Calculated properties

formula	space group	functional	remark	K/G	compressional wave velocity [km/s]	transverse sound velocity [km/s]	mean sound velocity vm [km/s]	Debye temperature θD [K]	κph,min [W/mK]
Cr2GaC	R-3m	r2SCAN meta-GGA	metallic, and in good metals electrons carry most of the heat	1.66	6.31	3.65	4.05	528	1.5
YMgRh2Si2	P-3m1	r2SCAN meta-GGA	metallic, and in good metals electrons carry most of the heat	1.85	5.85	3.28	3.65	425	1.1
YCuF6	R-3	r2SCAN meta-GGA	-	0.84	3.68	2.50	2.72	339	0.84
ScZrMn4	F-43m	r2SCAN meta-GGA	metallic, and in good metals electrons carry most of the heat	0.97	5.41	3.57	3.90	457	1.1
Sr4GeTe5	I4	r²SCAN+rVV10	-	1.70	3.60	2.06	2.29	208	0.40
Zn2V3O8	P1	r²SCAN+U	-	2.89	6.72	3.27	3.67	494	1.5
C12H12N4O3	P-1	r²SCAN+rVV10	-	2.58	4.00	2.02	2.27	326	1.0
TiTeSe4	P2/m	r²SCAN+rVV10	-	1.52	3.42	2.03	2.24	228	0.48
Sc8Ge3BiTe4	R-3m	r2SCAN meta-GGA	metallic, and in good metals electrons carry most of the heat	1.57	4.83	2.84	3.14	324	0.70
ErVB4	Pbam	r2SCAN meta-GGA	metallic, and in good metals electrons carry most of the heat	1.05	8.23	5.33	5.85	814	2.3
Ni2Cu3Zn2	P-1	r2SCAN meta-GGA	metallic, and in good metals electrons carry most of the heat	2.90	5.16	2.51	2.82	371	1.1
La3BiSn4O14	R-3m	r2SCAN meta-GGA	-	2.08	6.30	3.41	3.81	471	1.3
HfTeS4	C2/m	r²SCAN+rVV10	-	1.46	3.63	2.17	2.40	249	0.54
TlYIn2Br6	R3	r²SCAN+rVV10	-	3.44	1.89	0.86	0.97	89	0.19
PdCu5	Cmmm	r2SCAN meta-GGA	metallic, and in good metals electrons carry most of the heat	3.01	4.98	2.39	2.69	349	1.0
SrFeP2O7	P21/c	r²SCAN+U	-	1.79	5.71	3.23	3.59	456	1.2